r2SCAN+rVV10 run on an SnS-type monolayer of Si2STe (Si and S above, Si and Te below), uniform polarization reversal at fixed lattice, s is the path length over all atoms (remark: not checked against measurements) finished: metal off-centering along the armchair direction at s = 0.34 Å = 0.42 Å, metal off-centering along the armchair direction at s = 0.7 Å = 0.17 Å, metal off-centering along the armchair direction at s = 1.15 Å = 0.14 Å, metal off-centering along the armchair direction at s = 1.57 Å = 0.10 Å, metal off-centering along the armchair direction at s = 2.01 Å = 0.07 Å, metal off-centering along the armchair direction at s = 2.35 Å = 0.09 Å